Calculated properties

| crystal | case | functional | result |
|---|---|---|---|
| gaseous TMCTS⁺ | doublet, cation of: 2,4,6,8-tetramethylcyclotetrasiloxane | ωB97X-D3(BJ) | E_ZPE 5.554 eV |
| gaseous CuCl(NH2) | name: amidochlorocopper | ωB97X-D3(BJ) | E_ZPE 0.696 eV; lowest normal-mode frequency (harmonic) 95 1/cm; highest harmonic vibrational frequency 3631 1/cm |